DFT results

At the RPBE level, the symmetric [1-10] tilt boundary Σ19 (116) with H solute in its core in body-centred cubic Mo (1.63 at/nm² of solute) (remark: the same calculation in r2SCAN missed its lab check) shows a strongest-binding-site segregation energy, relative to the most stable site in bulk Mo (negative if bound) of -0.90 eV.